Computed values

Within r2SCAN+rVV10, Cs4As2O5 (space group #8) is found to have a mean electron mass of 0.79 m_e.